In the lab, ZrAl3 (I4/mmm) shows a resistivity of 17 μΩ cm (293 K). Within DFT-r2SCAN, D023 ZrAl3 is found to have a resistivity at 300 K with current parallel to a of 8.5 uOhm cm and a c-axis resistivity at 300 K of 17 uOhm cm.
Within HSE06 with spin–orbit coupling, conduction electrons in YBiS3 (P2_1/m, no. 11) is found to have a maximum PF/τ at 300 K of 9.8 ×10¹⁰ W/(m K² s), a maximum PF/τ at 600 K of 22 ×10¹⁰ W/(m K² s) and a maximum PF/τ at 900 K of 32 ×10¹⁰ W/(m K² s).